Computed values

compound, space group, case, functional, density of states within about 0.2 eV of the Fermi level [states/eV per atom]
Ge2 Pd1 Pt1, Pmn2₁, "(100) slab, 9.1 Å slab", PBE, 0.517